When a (0001) surface slab of Ga2PAs (about 13 Å thick) is calculated with N12-SX, the calculated electronic band gap is 0.00 eV. When BaAl2Ge2 (Fmmm) is calculated with PBEsol, the a is 6.049 Å, the cell length b is 6.059 Å, the cell length c is 12.36 Å, the theoretical density is 4.934 g/cm3, the average nearest-neighbor distance is 2.770 Å and the average distance from Ba to its 16 nearest neighbors is 3.592 Å. We ran HSE06 on Cu6NiCo3 (No. 5) and found that its calculated electronic band gap is 0.00 eV. When a (001) surface slab of YS (about 11 Å thick) is calculated with PBEsol+SOC, the near-Fermi-level density of states (DOS, window half-width ≈ 0.2 eV) is 0.512 states/eV per atom. When Y2H2BrI3 (No. 156) is calculated with B1WC, the calculated largest spacing between adjacent energy levels near the Fermi level is 3.823 eV and the calculated HOMO-LUMO gap is 3.823 eV. We ran HSE06 on a 2D form of Mn2GeBr6 (No. 12) (1 layer) and found that its E_vac − E_CBM is 3.04 eV. When Sn3CuAu2 (No. 182) is calculated with PET-MAD-S 1.6 (machine-learned potential), the mean atomic volume is 21.7 Å³/atom. We ran HSEsol on the (001) surface of KMnF3 (P21/m) (8.8 Å film) (remark: not the ground state) and found that its magnetic moment per atom is 1.00 μB/atom. When the (001) facet of NiSbTe (No. 198) (6.3 Å film) is calculated with r2SCAN, the surface energy γ is 0.48 J/m^2. When antimony-site bismuth in ZrYSb (No. 139) (1 in 10) is calculated with r2SCAN+D3(BJ)-ATM, the near-Fermi-level density of states (DOS, window half-width ≈ 0.4 eV) is 0.895 states/eV per atom. We ran HSE06 on the (11-20) facet of La3P2 (No. 166) (8.3 Å film) (remark: doubtful: it includes the strain energy of another functional's geometry) and found that its surface energy γ is 0.97 J/m^2. We ran rMS-RPBEl on the (001) facet of GaIrSc (No. 62) (15.0 Å film) and found that its near-Fermi-level density of states (DOS, window half-width ≈ 0.2 eV) is 0.584 states/eV per atom. We ran r2SCAN on the (100) facet of Pd3S (No. 63) (11.0 Å film) and found that its near-Fermi-level density of states (DOS, window half-width ≈ 0.2 eV) is 0.532 states/eV per atom. When S substituting for C (site 2 of 3) in Zr4Ta2C5 (C2/m) (1 in 15) is calculated with r2SCAN, the near-Fermi-level density of states (DOS, window half-width ≈ 0.4 eV) is 0.285 states/eV per atom. When PdZr2S6 (No. 2) is calculated with PBEsol, the a is 3.444 Å, the cell length b is 5.669 Å, the cell length c is 9.887 Å, the theoretical density is 4.476 g/cm3, the average nearest-neighbor distance is 2.316 Å and the average distance from Zr to its 7 nearest neighbors is 2.615 Å. We ran r2SCAN+rVV10+SOC on a neutral Nb vacancy in Ta2NbSb (P42/mmc) (32-atom cell, from the pure elements) and found that its formation enthalpy is 2.88 eV. When a neutral vacancy on the oxygen sublattice in CuSr2O2ClI (No. 107) (35-atom cell, from the pure elements) is calculated with r2SCAN, the formation enthalpy is 2.88 eV. We ran PET-OMat-S (machine-learned potential) on the (110) surface of LaTa2Fe3 (P4/mmm) (6.4 Å film) and found that its surface energy γ is 1.60 J/m^2. We ran r2SCAN on a neutral vacancy on the cesium sublattice (site 2 of 2) in Ni3CdCs4F12 (No. 166) (40-atom cell) and found that its net magnetic moment of the simulation cell (spin only) is 13 μB and its maximum atom-resolved spin moment is 1.977 μB. When a neutral vacancy on the phosphorus sublattice (3-fold site) in Ni3La2P4 (No. 115) (36-atom cell) is calculated with GAM, the near-Fermi-level density of states (DOS, window half-width ≈ 0.4 eV) is 0.479 states/eV per atom. We ran PBEsol on Si substituting for Al (site 1 of 2) in Ga3Al2BAs6 (P3m1) (1 in 6) and found that its substitution energy E_sub is 1.46 eV. We ran HSE06 on the (100) facet of Hg2CdSe2Te (No. 36) (13.2 Å film) and found that its calculated minimum vertical band gap is 1.411 eV. We ran r2SCAN on Al2NiPtTi2 (No. 187) and found that its formation energy is -0.73 eV/atom. When Li substituting for Si (site 5 of 5) in SiC (P3m1) (1 in 35) is calculated with HISS (remark: doubtful), the calculated largest spacing between adjacent energy levels near the Fermi level is 1.315 eV. Measurements on undoped SiC (4H) find a band gap of 3.2 eV (approximate value). We ran r2SCAN+SOC on the (100) facet of InNi2Lu2 (No. 127) (7.2 Å film) (remark: doubtful: it includes the strain energy of another functional's geometry) and found that its surface energy γ is 1.54 J/m^2. We ran r2SCAN on TiCuB (Cmcm) and found that its formation energy is -0.64 eV/atom. When the (100) facet of TaLaGe (No. 129) (8.1 Å film) is calculated with HSEsol, the work function Φ is 3.32 eV. We ran DD-RSH-CAM on a neutral osmium antisite on the lithium site (6-fold site) in OsLi4H6 (No. 167) (44-atom cell) (remark: doubtful) and found that its calculated largest spacing between adjacent energy levels near the Fermi level is 2.262 eV. We ran HSE06 on the (100) facet of Cu3Ag5 (No. 12) (13.5 Å film) and found that its work function Φ is 4.11 eV. When the (11-20) facet of GaAgMgBa (No. 160) (4.7 Å film) is calculated with HSE03+SOC (remark: doubtful: it includes the strain energy of another functional's geometry), the surface energy γ is 0.60 J/m^2. We ran r2SCAN on Cd2Mg2Se3Te (No. 5) and found that its a is 13.73 Å, its cell length b is 6.156 Å and its cell length c is 6.154 Å. When a neutral silver antisite on the zinc site (next to 2 Ag, 1 La and 11 Zn) in Zn10Ag2La (No. 2) (26-atom cell) is calculated with PBEsol, the near-Fermi-level density of states (DOS, window half-width ≈ 0.4 eV) is 0.382 states/eV per atom.